DFT results

Within r2SCAN, ZnCuRh2Cs2As2S2 [P-4m2] is found to have a bulk modulus B_0 of 47 GPa. the Rb-Ag-Au compound RbAg2Au3 [P6/mmm] was studied in r2SCAN, where its bulk modulus B_0 equals 77 GPa. the gold molybdenum telluride Au3MoTe3 [Pm] was studied in PBEsol, where its bulk modulus B_0 equals 71 GPa. Within r2SCAN, Sr5Ge2N6 [C2/m] is found to have a bulk modulus B_0 of 77 GPa. the Hf-Ta-Ni compound Hf3TaNi2 [Fd-3m] was studied in r2SCAN, where its bulk modulus B_0 equals 157 GPa. SrNi2P2 [I4/mmm] was studied in r2SCAN, where its bulk modulus B_0 equals 81 GPa. Within r2SCAN+rVV10, the lithium tin oxide Li2SnO3 [C2/m] is found to have a bulk modulus B_0 of 103 GPa. Within r2SCAN+U, FeSbO4 [P21/c] is found to have a bulk modulus B_0 of 201 GPa. Within r2SCAN, the magnesium zinc chloride MgZnCl4 [P21/c] is found to have a bulk modulus B_0 of 17 GPa. Within r2SCAN+U, the hafnium titanium oxide HfTi3O8 [P-4m2] is found to have a bulk modulus B_0 of 193 GPa. Within r2SCAN+rVV10, BeAg2GeTe4 [I-4] is found to have a bulk modulus B_0 of 51 GPa. Within r2SCAN, stannite ZnCu2SiTe4 is found to have a bulk modulus B_0 of 57 GPa. Within r2SCAN, NH4AlGeO4 [Pna21] is found to have a bulk modulus B_0 of 48 GPa. the niobium nitride Nb6N7 [R-3] was studied in PBEsol, where its bulk modulus B_0 equals 287 GPa. the tantalum carbide TaC [P63/mmc] was studied in r2SCAN, where its bulk modulus B_0 equals 339 GPa. Experiment gives TaC (rock salt, Fm-3m) a bulk modulus of 283 GPa (single crystal, from measured single-crystal elastic constants). Within r2SCAN, the Ac-Pd compound Ac3Pd4 [R-3] is found to have a bulk modulus B_0 of 69 GPa. Within r2SCAN, Sc2CF2 [C2/m] is found to have a bulk modulus B_0 of 84 GPa. Within r2SCAN+rVV10, Zn2AsP [P212121] is found to have a bulk modulus B_0 of 82 GPa. Ge2SiTe3 [P3m1] was studied in r2SCAN+rVV10, where its bulk modulus B_0 equals 39 GPa. the mercury cadmium selenide HgCd3Se4 [I-42m] was studied in r2SCAN+rVV10, where its bulk modulus B_0 equals 54 GPa. Pr3Ca2As4Br [R-3m] was studied in r2SCAN+rVV10, where its bulk modulus B_0 equals 54 GPa. Within r2SCAN, the barium rhenium iridium boride BaReIrB2 [I-4m2] is found to have a bulk modulus B_0 of 103 GPa. InTlS2-II was studied in PBEsol, where its bulk modulus B_0 equals 55 GPa. Within r2SCAN, the tantalum hydride Ta2H3 [R-3c] is found to have a bulk modulus B_0 of 208 GPa.